Relaxed structures from a DFT study of these cases:
- an O vacancy with added F near the interface of SiO2 on relaxed Si0.5Ge0.5(001)
- an O vacancy near the interface of SiO2 on relaxed Si0.5Ge0.5(001)

They can include metastable forms and reference structures, such as a clean host or a free molecule. Learned potentials proposed many of the starting structures, and made any amorphous part.

A periodic cell (FGe47H4O71Si89, net moment 1 μB), relaxed in r2SCAN:
212
Lattice="11.1006 0 0 0 11.1006 0 0.0499 0.6202 30.3851" pbc="T T T"
O 10.494 5.497 0.115
O 10.971 0.37 0.338
O 5.37 9.204 0.421
O 3.539 10.989 0.441
Ge 6.661 1.165 0.526
Ge 1.707 7.332 0.495
Si 4.711 4.799 0.714
Si 0.967 1.491 0.812
Si 6.623 6.327 0.755
Si 9.941 10.289 0.829
Si 9.525 4.451 0.894
Si 5.86 8.322 1.721
Si 2.726 0.343 1.827
Ge 5.651 2.941 1.916
Si 2.871 5.748 1.893
Ge 0.127 8.576 1.934
Si 8.246 0.171 2.064
Ge 10.972 3.044 2.119
Si 8.219 5.665 2.32
Ge 4.258 7.187 3.243
Ge 4.156 1.595 3.294
Si 1.476 4.381 3.309
Si 7.002 9.743 3.313
Si 1.561 9.904 3.304
Ge 9.762 7.178 3.357
Ge 9.619 1.568 3.475
Si 6.969 4.171 3.547
Ge 0.069 0.124 4.706
Si 2.816 2.994 4.711
Ge 0.068 5.718 4.724
Ge 5.546 5.677 4.743
Si 2.887 8.537 4.705
Ge 5.561 11.183 4.651
Si 8.401 8.522 4.773
Si 8.353 2.92 4.931
Ge 1.472 1.558 6.101
Si 4.152 4.329 6.147
Ge 1.501 7.121 6.1
Ge 7.036 7.067 6.116
Si 4.199 9.875 6.122
Si 9.766 9.877 6.14
Ge 6.968 1.453 6.162
Si 9.778 4.337 6.154
Ge 5.587 2.942 7.513
Ge 0.084 2.965 7.522
Si 2.809 5.69 7.521
Si 8.398 5.667 7.519
Ge 0.083 8.513 7.52
Ge 5.625 8.515 7.495
Si 2.833 11.233 7.497
Si 8.389 11.201 7.532
Ge 4.184 1.53 8.912
Ge 9.761 1.531 8.895
Si 1.48 4.319 8.919
Si 7.043 4.291 8.894
Ge 4.204 7.094 8.884
Ge 9.76 7.072 8.9
Si 1.498 9.871 8.912
Si 7.033 9.851 8.91
Si 8.412 2.933 10.285
Si 2.851 2.965 10.288
Ge 0.065 5.655 10.312
Ge 5.628 5.671 10.259
Si 2.86 8.498 10.296
Si 8.377 8.472 10.263
Ge 0.085 11.227 10.3
Ge 5.629 11.224 10.3
Si 9.75 9.81 11.609
Ge 7.066 1.536 11.701
Ge 1.51 1.568 11.696
Si 4.232 4.317 11.653
Si 9.753 4.282 11.692
Ge 1.521 7.05 11.693
Ge 7.019 7.083 11.683
Si 4.23 9.851 11.685
Si 8.373 5.649 13.042
Ge 0.034 8.456 13.002
Si 8.416 11.127 13.017
Si 2.902 11.244 13.046
Ge 0.095 2.975 13.109
Ge 5.667 3.026 13.06
Si 2.898 5.623 13.088
Ge 5.601 8.476 13.115
Si 1.457 9.852 14.29
Ge 9.757 1.46 14.373
Ge 4.323 1.567 14.433
Ge 9.764 6.983 14.427
Si 1.545 4.31 14.535
Si 7.012 4.414 14.526
Ge 4.191 7.051 14.548
Si 7.088 9.789 14.466
Si 8.381 2.902 15.683
Si 8.439 8.393 15.846
Si 2.703 8.506 15.757
Ge 0.139 11.199 15.778
Ge 5.774 11.232 15.827
Si 2.885 2.865 15.894
Ge 0.194 5.774 15.921
Ge 5.655 5.795 16.087
Ge 10.386 3.662 16.698
Ge 3.802 10.265 16.88
Si 2.067 0.861 16.981
Si 10.227 9.416 16.985
Si 0.89 7.786 17.116
Si 7.157 1.59 17.161
Si 4.21 4.279 17.298
Si 7.097 7.272 17.493
O 8.375 0.953 18.089
H 10.693 3.133 18.104
F 8.657 4.692 18.219
H 3.979 9.9 18.346
O 3.184 5.09 18.36
O 6.356 8.485 18.369
Si 5.539 2.704 18.453
O 9.794 9.866 18.522
O 1.901 0.782 18.644
O 1.063 7.649 18.767
O 4.393 1.649 18.989
Si 8.346 5.995 19.102
Si 8.901 11.026 19.213
O 0.695 5.179 19.425
O 9.725 6.769 19.44
Si 2.901 1.614 19.613
Si 2.207 4.632 19.581
O 2.188 3.048 19.664
O 6.371 3.246 19.745
Si 0.21 6.692 19.761
Si 6.495 9.171 19.83
O 7.562 10.375 19.868
O 9.819 0.692 20.324
O 5.053 9.698 20.373
O 7.796 5.325 20.478
Si 6.551 4.368 20.881
O 5.24 5.298 20.878
O 6.991 8.028 20.891
O 2.672 5.17 21.029
O 3.082 1.087 21.115
O 3.795 7.492 21.08
O 0.494 7.095 21.295
Si 3.955 5.96 21.562
Si 4.233 8.963 21.577
Si 10.333 11.411 21.817
O 2.933 9.774 22.047
O 9.823 9.893 22.018
O 0.827 11.428 22.097
O 6.764 3.583 22.267
Si 2.425 11.298 22.276
Si 6.729 7.985 22.496
O 5.316 8.745 22.784
O 9.646 1.277 22.903
Si 0.395 6.86 22.885
O 6.71 6.461 23.015
O 4.031 5.833 23.17
O 10.888 5.411 23.252
O 7.889 8.713 23.303
Si 9.437 9.1 23.361
O 10.456 7.892 23.534
O 1.808 7.066 23.635
O 2.966 0.661 23.727
Si 6.407 3.1 23.769
O 5.002 2.318 23.861
O 7.496 2.012 24.248
Si 9.107 1.968 24.253
O 9.631 3.466 24.268
Si 3.066 6.365 24.36
Si 9.979 4.993 24.524
Si 7.032 5.938 24.525
Si 3.944 1.464 24.739
O 6.417 4.445 24.687
O 8.633 5.875 24.679
O 9.542 10 24.657
O 2.65 5.101 25.257
O 3.824 7.443 25.291
O 3.035 2.524 25.538
O 9.608 1.248 25.614
O 6.409 7.008 25.574
O 4.665 11.599 25.839
O 10.817 5.143 25.889
Si 10.057 10.826 25.9
O 0.57 10.716 26.019
Si 3.1 3.945 26.281
Si 5.08 7.614 26.305
O 5.171 9.174 26.729
O 4.552 4.228 26.927
Si 4.45 10.584 27.101
O 9.41 10.202 27.246
O 2.853 10.377 27.279
Si 1.372 10.965 27.408
O 2.11 3.909 27.53
Si 10.581 5.098 27.478
O 1.284 1.436 27.711
O 4.88 6.736 27.652
O 9.082 5.617 27.819
O 10.765 3.587 28.075
Si 5.115 5.19 28.094
O 0.562 6.112 28.146
O 6.673 4.775 28.228
Si 1.129 2.914 28.308
O 4.99 11.156 28.536
Si 10.122 9.699 28.608
O 0.582 10.176 28.581
O 10.178 8.111 28.822
Si 7.948 5.44 28.953
Si 0.178 7.056 29.409
O 4.398 5 29.533
O 7.43 6.834 29.642
H 7.443 2.296 29.678
O 9.307 10.352 29.834
O 1.554 2.878 29.858
O 8.555 4.471 30.123
Si 5.052 11.277 30.177
H 2.783 8.954 30.355

A periodic cell (FGe47H4O71Si89, charge -1), relaxed in r2SCAN:
212
Lattice="11.1006 0 0 0 11.1006 0 0.0499 0.6202 30.3851" pbc="T T T"
O 10.474 5.514 0.128
O 10.968 0.378 0.329
O 5.368 9.203 0.419
O 3.539 10.988 0.429
Ge 6.655 1.167 0.525
Ge 1.7 7.333 0.498
Si 4.705 4.797 0.709
Si 6.617 6.325 0.75
Si 0.97 1.496 0.802
Si 9.941 10.294 0.823
Si 9.516 4.453 0.9
Si 5.854 8.321 1.721
Si 2.725 0.342 1.817
Ge 5.642 2.942 1.918
Si 2.865 5.749 1.893
Ge 0.12 8.581 1.936
Si 8.243 0.174 2.061
Ge 10.971 3.045 2.113
Si 8.206 5.665 2.322
Ge 4.249 7.191 3.244
Ge 4.144 1.597 3.293
Si 1.464 4.387 3.311
Si 6.992 9.749 3.311
Si 1.553 9.911 3.302
Ge 9.748 7.183 3.357
Ge 9.611 1.576 3.474
Si 6.954 4.176 3.551
Ge 0.058 0.13 4.707
Si 2.801 2.997 4.712
Ge 0.052 5.724 4.727
Ge 5.532 5.683 4.748
Si 2.874 8.543 4.706
Ge 5.549 11.188 4.653
Si 8.388 8.528 4.774
Si 8.341 2.927 4.934
Ge 1.456 1.567 6.106
Si 4.133 4.335 6.148
Ge 1.483 7.131 6.102
Ge 7.019 7.078 6.12
Si 4.183 9.884 6.126
Si 9.75 9.885 6.141
Ge 6.951 1.463 6.165
Si 9.757 4.351 6.163
Ge 0.062 2.973 7.526
Ge 5.566 2.951 7.519
Si 2.789 5.697 7.523
Si 8.375 5.685 7.533
Ge 0.062 8.523 7.525
Ge 5.607 8.523 7.501
Si 2.816 11.242 7.504
Si 8.372 11.209 7.535
Ge 4.163 1.542 8.923
Ge 9.737 1.543 8.899
Si 1.455 4.33 8.922
Si 7.014 4.306 8.904
Ge 4.182 7.102 8.886
Ge 9.734 7.096 8.917
Si 1.474 9.883 8.918
Si 7.013 9.864 8.915
Si 8.385 2.947 10.288
Si 2.821 2.975 10.298
Ge 0.037 5.664 10.314
Ge 5.592 5.68 10.276
Si 2.838 8.505 10.295
Si 8.351 8.501 10.288
Ge 0.061 11.243 10.309
Ge 5.613 11.238 10.308
Si 9.716 9.858 11.641
Ge 1.482 1.579 11.711
Ge 7.04 1.561 11.713
Si 4.187 4.327 11.675
Si 9.723 4.294 11.697
Ge 1.49 7.061 11.688
Ge 6.989 7.095 11.691
Si 4.208 9.86 11.682
Si 8.335 5.651 13.046
Ge 11.109 8.473 12.989
Si 2.882 11.248 13.049
Ge 0.062 2.987 13.122
Ge 5.63 3.034 13.072
Si 2.847 5.641 13.112
Ge 5.569 8.49 13.118
Si 8.4 11.202 13.07
Si 1.433 9.857 14.284
Ge 4.295 1.563 14.447
Ge 9.747 6.997 14.395
Ge 9.733 1.544 14.464
Si 6.967 4.419 14.533
Ge 4.161 7.055 14.55
Si 7.06 9.817 14.457
Si 1.502 4.306 14.556
Si 8.365 2.999 15.782
Si 8.419 8.409 15.795
Si 2.661 8.493 15.753
Ge 0.115 11.199 15.768
Si 2.858 2.86 15.908
Ge 0.098 5.732 15.917
Ge 5.753 11.233 15.851
Ge 5.635 5.818 16.075
Si 10.214 9.399 16.945
Ge 3.772 10.244 16.875
Si 2.03 0.842 16.975
Si 0.841 7.732 17.086
Si 7.142 1.595 17.19
Ge 9.8 4.232 17.258
Si 4.219 4.264 17.294
Si 7.216 7.183 17.447
H 10.778 3.176 17.806
O 8.365 0.933 18.103
F 7.116 4.483 18.101
O 3.189 5.101 18.33
H 3.961 9.859 18.337
O 6.501 8.386 18.375
Si 5.506 2.661 18.489
O 9.819 9.857 18.488
O 1.824 0.751 18.635
O 0.981 7.583 18.733
O 4.325 1.535 18.811
Si 8.428 5.532 18.784
Si 8.929 11 19.205
O 9.659 6.582 19.396
O 0.736 5.123 19.462
Si 2.892 1.564 19.551
O 2.238 3.021 19.618
Si 2.254 4.608 19.568
Si 0.123 6.609 19.726
Si 6.599 9.074 19.829
O 7.628 10.314 19.889
O 6.078 2.995 19.984
O 9.859 0.664 20.313
O 7.96 4.959 20.298
O 5.14 9.609 20.338
Si 6.621 4.245 20.846
O 5.425 5.344 20.88
O 7.077 7.957 20.918
O 2.809 5.093 21.003
O 3.12 1.052 21.055
O 3.849 7.445 21.081
O 0.457 7.051 21.257
Si 4.079 5.91 21.531
Si 4.309 8.914 21.552
Si 10.384 11.386 21.8
O 3.016 9.747 22.015
O 9.858 9.877 22.021
O 0.882 11.379 22.074
Si 2.487 11.265 22.229
O 6.863 3.597 22.312
Si 6.794 7.94 22.508
Si 0.429 6.834 22.845
O 5.378 8.706 22.778
O 9.723 1.267 22.895
O 4.112 5.775 23.148
O 6.767 6.428 23.057
O 10.922 5.396 23.264
O 7.948 8.672 23.329
Si 9.491 9.074 23.36
O 10.537 7.888 23.542
O 1.869 7.013 23.559
O 3.026 0.648 23.68
Si 6.475 3.081 23.781
O 5.061 2.307 23.878
Si 9.162 1.95 24.239
O 7.551 1.969 24.254
O 9.659 3.457 24.274
Si 3.12 6.323 24.303
Si 10.017 4.981 24.532
Si 7.08 5.906 24.558
Si 3.983 1.442 24.715
O 6.486 4.406 24.737
O 8.683 5.87 24.725
O 9.589 9.985 24.654
O 2.691 5.074 25.224
O 3.86 7.409 25.25
O 3.058 2.49 25.52
O 9.678 1.24 25.603
O 6.441 6.97 25.612
O 4.678 11.567 25.829
O 10.855 5.116 25.904
Si 10.101 10.813 25.891
O 0.611 10.684 26.028
Si 3.114 3.917 26.254
Si 5.091 7.583 26.29
O 5.18 9.143 26.727
O 4.555 4.19 26.934
Si 4.47 10.559 27.095
O 9.437 10.208 27.241
O 2.877 10.354 27.304
Si 1.397 10.945 27.42
O 2.104 3.889 27.491
Si 10.591 5.077 27.486
O 4.854 6.711 27.64
O 1.304 1.417 27.718
O 9.091 5.598 27.823
O 10.77 3.566 28.088
Si 5.108 5.171 28.089
O 6.67 4.772 28.231
O 0.566 6.088 28.171
Si 1.141 2.9 28.298
O 5.015 11.141 28.528
Si 10.136 9.697 28.604
O 0.599 10.166 28.596
O 10.184 8.106 28.808
Si 7.948 5.435 28.951
Si 0.173 7.052 29.415
O 4.393 4.986 29.532
O 7.431 6.832 29.638
H 7.435 2.302 29.678
O 1.57 2.878 29.849
O 9.314 10.347 29.829
O 8.55 4.47 30.127
Si 5.055 11.273 30.169
H 2.777 8.952 30.356

A periodic cell (FGe47H4O71Si89, charge +1), relaxed in HSE06:
212
Lattice="11.1006 0 0 0 11.1006 0 0.0499 0.6202 30.3851" pbc="T T T"
O 10.423 5.563 0.147
O 10.946 0.357 0.355
O 5.375 9.184 0.423
Ge 6.646 1.157 0.529
Ge 1.684 7.321 0.498
O 3.542 10.956 0.467
Si 4.7 4.793 0.727
Si 0.96 1.468 0.793
Si 6.618 6.302 0.764
Si 9.928 10.267 0.831
Si 9.52 4.459 0.919
Si 5.855 8.306 1.722
Si 2.71 0.33 1.827
Ge 5.634 2.93 1.922
Si 2.853 5.745 1.896
Ge 0.112 8.565 1.946
Si 8.231 0.162 2.058
Ge 10.985 3.043 2.106
Si 8.196 5.651 2.343
Ge 4.234 7.192 3.238
Ge 4.126 1.598 3.296
Si 1.462 4.384 3.316
Si 6.982 9.742 3.31
Si 1.538 9.905 3.308
Ge 9.734 7.181 3.363
Ge 9.601 1.579 3.457
Si 6.936 4.164 3.558
Ge 5.532 11.182 4.642
Ge 0.04 0.131 4.696
Si 2.791 2.999 4.715
Ge 0.037 5.718 4.722
Ge 5.512 5.682 4.736
Si 2.864 8.542 4.703
Si 8.373 8.53 4.774
Si 8.331 2.923 4.929
Ge 1.437 1.566 6.095
Si 4.117 4.341 6.144
Ge 1.468 7.13 6.093
Ge 6.998 7.078 6.107
Si 4.165 9.887 6.121
Si 9.732 9.892 6.133
Ge 6.935 1.457 6.152
Si 9.738 4.352 6.158
Ge 0.046 2.975 7.514
Ge 5.553 2.955 7.5
Si 2.77 5.699 7.514
Si 8.351 5.689 7.519
Ge 0.046 8.529 7.508
Ge 5.59 8.526 7.487
Si 2.795 11.245 7.492
Si 8.352 11.211 7.526
Ge 9.715 1.549 8.885
Ge 4.139 1.553 8.902
Si 1.435 4.335 8.908
Si 6.992 4.312 8.887
Ge 4.158 7.112 8.871
Ge 9.708 7.11 8.895
Si 1.453 9.889 8.903
Si 6.991 9.87 8.901
Si 2.797 2.983 10.281
Si 8.365 2.962 10.266
Ge 5.563 5.685 10.255
Ge 11.107 5.673 10.283
Si 2.812 8.515 10.278
Si 8.331 8.517 10.273
Ge 0.038 11.249 10.293
Ge 5.586 11.248 10.281
Si 9.691 9.875 11.631
Ge 1.456 1.589 11.694
Ge 7.012 1.58 11.678
Si 4.153 4.34 11.658
Si 9.703 4.305 11.675
Ge 1.448 7.073 11.658
Ge 6.967 7.102 11.658
Si 4.176 9.879 11.654
Ge 5.599 3.041 13.044
Si 8.319 5.667 13.015
Ge 11.084 8.487 12.978
Si 8.378 11.243 13.04
Si 2.853 11.259 13.027
Ge 0.036 3.006 13.105
Si 2.782 5.642 13.077
Ge 5.546 8.503 13.069
Si 1.401 9.881 14.265
Ge 4.26 1.579 14.421
Ge 9.721 6.997 14.387
Si 7.024 9.858 14.392
Ge 9.711 1.572 14.46
Si 6.951 4.435 14.488
Ge 4.076 7.1 14.464
Si 1.463 4.316 14.559
Si 2.625 8.525 15.731
Si 8.43 8.502 15.725
Si 8.296 3.003 15.788
Ge 0.097 11.225 15.756
Ge 5.715 11.24 15.807
Si 2.828 2.864 15.89
Ge 0.074 5.762 15.949
Ge 5.503 5.793 15.945
Ge 3.75 10.259 16.867
Si 2.016 0.851 16.973
Si 10.212 9.431 16.956
Si 6.885 7.422 17.124
Si 0.836 7.77 17.098
Si 7.121 1.55 17.169
Ge 9.834 4.137 17.252
Si 4.204 4.245 17.266
H 10.787 3.087 17.837
O 8.351 0.935 18.095
F 7.708 6.226 18.212
O 6.399 8.383 18.336
H 3.949 9.871 18.327
Si 5.474 2.616 18.42
O 3.26 5.067 18.37
O 9.792 9.854 18.491
O 1.809 0.749 18.627
O 1.036 7.67 18.749
O 4.296 1.551 18.818
Si 8.913 5.351 19.103
Si 8.905 11.001 19.206
O 0.858 5.202 19.525
Si 2.86 1.55 19.565
O 2.197 3.005 19.619
Si 2.34 4.582 19.617
O 9.824 6.585 19.588
O 6.154 3.087 19.813
Si 0.335 6.702 19.833
Si 6.553 9.069 19.812
O 7.582 10.299 19.825
O 9.829 0.661 20.31
O 8.042 4.785 20.318
O 5.1 9.586 20.314
Si 6.626 4.186 20.875
O 5.514 5.349 20.919
O 7.066 7.945 20.866
O 3.134 1.033 21.049
O 2.939 5.005 21.041
O 3.877 7.411 21.098
O 0.632 7.145 21.341
Si 4.151 5.897 21.587
Si 4.307 8.897 21.562
Si 10.4 11.397 21.795
O 3.021 9.735 22.017
O 9.892 9.887 22.021
O 0.901 11.393 22.034
Si 2.498 11.258 22.239
O 6.836 3.459 22.278
Si 6.824 7.939 22.478
O 5.414 8.711 22.747
O 9.749 1.284 22.875
Si 0.507 6.902 22.937
O 6.811 6.431 23.027
O 4.156 5.786 23.191
O 10.967 5.465 23.277
O 7.992 8.666 23.261
Si 9.517 9.11 23.373
O 1.936 7.054 23.646
O 10.598 7.96 23.582
O 3.041 0.644 23.676
Si 6.504 3.033 23.804
O 5.115 2.235 23.901
Si 9.235 1.969 24.241
O 9.741 3.473 24.208
O 7.625 1.986 24.286
Si 3.176 6.325 24.37
Si 10.061 4.992 24.533
Si 7.112 5.906 24.539
Si 4.003 1.411 24.736
O 6.508 4.406 24.675
O 8.71 5.856 24.691
O 9.537 10.031 24.657
O 2.725 5.065 25.247
O 3.922 7.402 25.3
O 3.101 2.494 25.505
O 9.775 1.266 25.59
O 6.486 6.967 25.59
O 4.67 11.527 25.844
O 10.861 5.119 25.916
Si 10.118 10.821 25.898
O 0.619 10.619 26.019
Si 3.143 3.9 26.275
Si 5.162 7.575 26.327
O 5.234 9.133 26.758
O 4.576 4.185 26.954
Si 4.478 10.526 27.12
O 9.441 10.242 27.246
O 2.886 10.29 27.298
Si 1.413 10.899 27.407
O 2.12 3.853 27.493
Si 10.593 5.035 27.5
O 1.34 1.378 27.665
O 4.947 6.692 27.661
O 9.091 5.545 27.838
O 10.781 3.509 28.045
Si 5.139 5.147 28.119
O 0.558 6.03 28.212
Si 1.15 2.848 28.271
O 6.685 4.709 28.274
O 4.994 11.13 28.547
Si 10.142 9.69 28.596
O 0.601 10.163 28.596
O 10.202 8.095 28.744
Si 7.96 5.391 28.979
Si 0.154 7.042 29.411
O 4.398 4.992 29.548
H 7.422 2.295 29.679
O 7.432 6.785 29.659
O 1.556 2.815 29.825
O 9.323 10.304 29.837
O 8.573 4.439 30.156
Si 5.048 11.254 30.187
H 2.767 8.938 30.362

A periodic cell (FGe47H4O71Si89, net moment 1 μB), relaxed in HSE06:
212
Lattice="11.1006 0 0 0 11.1006 0 0.0499 0.6202 30.3851" pbc="T T T"
O 10.439 5.548 0.155
O 10.955 0.361 0.354
O 5.378 9.187 0.417
Ge 6.65 1.158 0.529
Ge 1.692 7.319 0.505
O 3.545 10.959 0.464
Si 4.706 4.794 0.733
Si 0.965 1.473 0.808
Si 6.624 6.307 0.77
Si 9.937 10.271 0.829
Si 9.522 4.455 0.928
Si 5.855 8.312 1.721
Si 2.717 0.33 1.83
Ge 5.64 2.931 1.926
Si 2.861 5.744 1.904
Ge 0.118 8.567 1.946
Si 8.238 0.163 2.058
Ge 10.984 3.041 2.121
Si 8.202 5.654 2.348
Ge 4.241 7.193 3.243
Ge 4.133 1.597 3.299
Si 1.466 4.384 3.323
Si 6.986 9.744 3.309
Si 1.545 9.905 3.31
Ge 9.741 7.183 3.367
Ge 9.601 1.574 3.468
Si 6.943 4.165 3.561
Ge 5.539 11.183 4.647
Ge 0.046 0.129 4.7
Si 2.796 2.997 4.718
Ge 0.042 5.721 4.729
Ge 5.52 5.681 4.741
Si 2.867 8.542 4.708
Si 8.377 8.531 4.775
Si 8.333 2.921 4.936
Ge 1.441 1.566 6.099
Si 4.122 4.34 6.147
Ge 1.472 7.132 6.1
Ge 7.005 7.079 6.11
Si 4.17 9.887 6.124
Si 9.736 9.891 6.136
Ge 6.938 1.458 6.161
Si 9.742 4.352 6.162
Ge 0.05 2.974 7.517
Ge 5.554 2.954 7.51
Si 2.777 5.698 7.517
Si 8.357 5.69 7.523
Ge 0.048 8.529 7.515
Ge 5.594 8.524 7.489
Si 2.799 11.244 7.496
Si 8.358 11.209 7.529
Ge 4.141 1.549 8.912
Ge 9.72 1.549 8.888
Si 1.442 4.333 8.909
Si 6.994 4.316 8.891
Ge 4.164 7.111 8.875
Ge 9.713 7.107 8.904
Si 1.456 9.891 8.908
Si 6.996 9.865 8.902
Si 2.798 2.98 10.289
Si 8.369 2.964 10.264
Ge 0.02 5.671 10.288
Ge 5.566 5.685 10.265
Si 2.816 8.514 10.279
Si 8.331 8.512 10.279
Ge 5.591 11.239 10.285
Ge 0.042 11.252 10.298
Si 9.693 9.875 11.63
Ge 1.456 1.59 11.708
Ge 7.014 1.579 11.67
Si 4.152 4.338 11.666
Si 9.711 4.304 11.67
Ge 1.465 7.07 11.665
Ge 6.967 7.102 11.673
Si 4.18 9.871 11.661
Ge 5.6 3.031 13.038
Si 8.331 5.662 13.011
Ge 11.089 8.482 12.967
Si 8.376 11.245 13.033
Si 2.859 11.255 13.033
Ge 0.035 3.012 13.116
Si 2.795 5.642 13.1
Ge 5.539 8.497 13.091
Si 1.409 9.866 14.261
Ge 4.257 1.585 14.429
Ge 9.721 7.012 14.376
Si 7.019 9.869 14.388
Ge 9.701 1.573 14.457
Si 6.962 4.414 14.47
Ge 4.106 7.073 14.513
Si 1.45 4.333 14.577
Si 2.617 8.503 15.741
Si 8.395 8.484 15.701
Ge 0.091 11.222 15.731
Si 8.295 3.003 15.79
Ge 5.709 11.242 15.814
Si 2.821 2.875 15.896
Ge 0.029 5.765 15.96
Ge 5.608 5.777 15.968
Si 10.179 9.429 16.898
Ge 3.737 10.25 16.856
Si 1.999 0.848 16.952
Si 0.788 7.783 17.088
Si 7.127 1.55 17.184
Si 4.274 4.228 17.235
Si 7.145 7.208 17.218
Ge 9.815 4.131 17.262
H 10.874 3.032 17.525
O 8.358 0.927 18.095
H 3.946 9.851 18.312
Si 5.444 2.562 18.428
O 3.432 5.101 18.384
O 6.523 8.219 18.371
O 9.79 9.843 18.446
O 1.768 0.748 18.608
O 4.272 1.455 18.74
O 0.9 7.754 18.753
Si 8.905 10.969 19.186
O 0.995 5.277 19.351
Si 2.849 1.548 19.509
O 2.265 3.033 19.494
Si 9.281 4.838 19.502
Si 2.429 4.606 19.557
O 9.848 6.359 19.711
Si 0.338 6.678 19.816
Si 6.608 8.978 19.794
O 7.588 10.255 19.801
O 5.908 3.031 19.911
O 7.773 4.822 20.056
O 9.825 0.621 20.299
O 5.132 9.492 20.26
F 10.052 3.841 20.473
Si 6.512 4.196 20.83
O 7.122 7.935 20.925
O 3.092 1.095 21.023
O 2.904 4.974 21.047
O 5.449 5.39 20.968
O 3.783 7.414 21.118
O 0.702 7.076 21.334
Si 4.302 8.887 21.521
Si 4.077 5.906 21.607
Si 10.39 11.373 21.781
O 3.048 9.782 21.96
O 9.873 9.866 22.016
O 0.891 11.368 22.029
Si 2.493 11.285 22.204
O 6.838 3.516 22.25
Si 6.81 7.954 22.51
O 5.381 8.701 22.733
O 9.745 1.252 22.876
Si 0.495 6.858 22.919
O 6.803 6.451 23.072
O 4.09 5.802 23.213
O 10.996 5.41 23.292
O 7.936 8.726 23.326
Si 9.489 9.082 23.359
O 10.501 7.865 23.499
O 3.032 0.665 23.652
O 1.88 7.087 23.709
Si 6.498 3.052 23.761
O 5.111 2.246 23.872
Si 9.22 1.946 24.226
O 7.612 1.994 24.238
O 9.76 3.437 24.247
Si 3.137 6.355 24.399
Si 10.07 4.963 24.539
Si 7.112 5.895 24.559
Si 3.999 1.428 24.71
O 6.495 4.399 24.676
O 8.712 5.818 24.703
O 9.627 9.963 24.661
O 2.703 5.096 25.29
O 3.919 7.42 25.319
O 3.111 2.516 25.494
O 9.718 1.224 25.584
O 6.49 6.946 25.63
O 4.655 11.538 25.829
O 10.865 5.11 25.927
Si 10.13 10.801 25.896
O 0.636 10.657 26.036
Si 3.146 3.913 26.281
Si 5.164 7.581 26.339
O 5.247 9.145 26.758
O 4.581 4.202 26.958
Si 4.484 10.538 27.109
O 9.456 10.214 27.244
O 2.896 10.29 27.311
Si 1.426 10.905 27.427
O 2.138 3.847 27.512
Si 10.6 5.032 27.507
O 1.363 1.379 27.712
O 4.935 6.71 27.683
O 9.101 5.545 27.851
O 10.793 3.508 28.061
Si 5.138 5.162 28.126
O 0.567 6.028 28.217
Si 1.164 2.855 28.296
O 6.686 4.726 28.279
O 5.003 11.144 28.54
Si 10.152 9.681 28.6
O 0.612 10.152 28.603
O 10.207 8.088 28.766
Si 7.965 5.398 28.987
Si 0.164 7.034 29.421
O 4.401 4.993 29.555
H 7.425 2.295 29.678
O 7.443 6.794 29.667
O 9.331 10.309 29.834
O 1.563 2.838 29.851
O 8.571 4.442 30.164
Si 5.051 11.259 30.181
H 2.775 8.933 30.364
